Calculated properties

Within a mean-field microkinetic model on optB88-vdW//rev-vdW-DF2 (worse than guessing on published processes), Mo growth on Mo(111) by thermal ALD with Mo(C5H5)(CO)2(NO) as the precursor and O₃ followed by H₂ as co-reactants (doses: 10 Pa for 2 s then 100 Pa for 10 s then 100 Pa for 10 s, with 5 s purges) (remark: this model missed its lab check; the precursor already loosens a ligand as it lands; the model has no sink for the precursor's carbon, so any that stays limits growth; saturation is unsure, as dense layers rebuild the surface; self-limited growth, with solid MoO2 favoured) is found to have a net growth per cycle of molybdenum at a deposition temperature of 300 °C of 5.5 atoms/nm².
Within a mean-field microkinetic model on r2SCAN+rVV10//rev-vdW-DF2 (worse than guessing on published processes), the thermal MoSi₂ ALD cycle MoOCl₄/purge/SiH₃N(CH₃)₂/purge on Si-terminated hex-MoSi₂(10-11) (doses: 10 Pa for 2 s then 100 Pa for 10 s, with 5 s purges) (remark: this model missed its lab check; some by-products' volatility is assumed; saturation is unsure, as dense layers rebuild the surface; no growth of MoSi2, with solid MoCl2 favoured; that may be false, as this functional puts deposition too far uphill) is found to have a net growth per cycle of molybdenum at a deposition temperature of 100 °C of 0.00 atoms/nm² and a net growth per cycle of silicon at a deposition temperature of 100 °C of 0.00 atoms/nm².
Mo₂N deposited by thermal ALD (Mo(CO)₆ pulse, then NH₃ pulse, then H₂ pulse) on Mo/N-terminated β-Mo₂N(001) (doses: 10 Pa for 2 s then 100 Pa for 10 s then 100 Pa for 10 s, with 5 s purges) was studied in a mean-field microkinetic model on optB88-vdW//rev-vdW-DF2 (worse than guessing on published processes) (remark: this model missed its lab check; the model lacks some of a nitride's states, so a lack of growth may be false; growth from the precursor alone may be false; the model has no sink for the precursor's carbon, so any that stays limits growth; saturation is unsure, as dense layers rebuild the surface; no growth of Mo2N; that may be false, as this functional puts deposition too far uphill), where its net growth per cycle of molybdenum at a deposition temperature of 100 °C equals 0.00 atoms/nm² and its net growth per cycle of nitrogen at a deposition temperature of 100 °C equals 0.00 atoms/nm².